Simulation summary

* P4/nmm BiOCl(001) on P21/m ZrS3(001): r2SCAN+rVV10 with HSE06 band edges valence band offset ΔE_v (positive if lower in the substrate) -1.56 eV, conduction band offset ΔE_c (positive if lower in the substrate) -0.168 eV